Computed values

Ag3AsO4 (space group P-43n); r²SCAN; density ρ: 6.64 g/cm3; energy relative to the most stable decomposition products: 9 meV atom⁻¹; cohesive energy per atom: 3.60 eV atom⁻¹ [experiment: density = 6.657 g/cm³ (298 K)]
hexagonal CoMoN₂ (space group #194); r²SCAN; density ρ: 7.96 g/cm3; energy relative to the most stable decomposition products: -24 meV atom⁻¹; cohesive energy per atom: 5.34 eV atom⁻¹
triclinic Sb₃(AsN₂)(N₃)₈ (space group #2); r²SCAN+rVV10; density ρ: 2.97 g/cm3; energy relative to the most stable decomposition products: 616 meV atom⁻¹; cohesive energy per atom: 3.95 eV atom⁻¹
tetragonal Sr₄YO₄N (space group #87); r²SCAN; density ρ: 5.15 g/cm3; energy relative to the most stable decomposition products: 77 meV atom⁻¹; cohesive energy per atom: 5.44 eV atom⁻¹
Sc6Zr2WC8 (space group R-3); r²SCAN; density ρ: 5.36 g/cm3; energy relative to the most stable decomposition products: 58 meV atom⁻¹; cohesive energy per atom: 6.78 eV atom⁻¹; total density of states (TDOS) at E_F: 0.15 per eV per atom
monoclinic Hf₅Nb₁₃Sn₈C₁₂ (space group #10), without spin polarization; r²SCAN; density ρ: 9.18 g/cm3; cohesive energy per atom: 6.71 eV atom⁻¹; total density of states (TDOS) at E_F: 0.439 per eV per atom
cubic AlBr (space group #216); r²SCAN; density ρ: 2.02 g/cm3; energy relative to the most stable decomposition products: 929 meV atom⁻¹; cohesive energy per atom: 2.37 eV atom⁻¹
monoclinic Ba₈Fe₃GaS₁₆ (space group #6); r²SCAN+rVV10; density ρ: 4.28 g/cm3; energy relative to the most stable decomposition products: 46 meV atom⁻¹; cohesive energy per atom: 4.68 eV atom⁻¹; total density of states (TDOS) at E_F: 0.16 per eV per atom
BiSb3Te6 (space group R-3m); r²SCAN+rVV10; density ρ: 6.66 g/cm3; energy relative to the most stable decomposition products: -4 meV atom⁻¹; cohesive energy per atom: 2.76 eV atom⁻¹
Na2Ru2O7 (space group Ima2); r²SCAN; density ρ: 4.59 g/cm3; energy relative to the most stable decomposition products: 182 meV atom⁻¹; cohesive energy per atom: 4.25 eV atom⁻¹; total density of states (TDOS) at E_F: 0.27 per eV per atom
CaHfZr2C2N2 (space group R3m); r²SCAN; density ρ: 7.21 g/cm3; energy relative to the most stable decomposition products: 26 meV atom⁻¹; cohesive energy per atom: 6.96 eV atom⁻¹; total density of states (TDOS) at E_F: 0.09 per eV per atom
FeSiTe3 (space group R-3); r²SCAN+rVV10; density ρ: 5.57 g/cm3; energy relative to the most stable decomposition products: 83 meV atom⁻¹; cohesive energy per atom: 3.49 eV atom⁻¹
triclinic Gd₄NiHf₂O₁₂ (space group #1); r²SCAN; density ρ: 8.21 g/cm3; energy relative to the most stable decomposition products: 132 meV atom⁻¹; cohesive energy per atom: 6.77 eV atom⁻¹
tetragonal ScZr₂Pt₂ (space group #139); GGA-PBEsol; density ρ: 11.09 g/cm3; energy relative to the most stable decomposition products: 49 meV atom⁻¹; total density of states (TDOS) at E_F: 0.52 per eV per atom
rhombohedral CdCN₂ (space group #166); r²SCAN+rVV10; density ρ: 4.86 g/cm3; energy relative to the most stable decomposition products: -27 meV atom⁻¹; cohesive energy per atom: 4.70 eV atom⁻¹
tetragonal Rb₂Rh₄SiAs₃ (space group #99); r²SCAN; density ρ: 6.11 g/cm3; energy relative to the most stable decomposition products: 31 meV atom⁻¹; cohesive energy per atom: 4.35 eV atom⁻¹; total density of states (TDOS) at E_F: 0.20 per eV per atom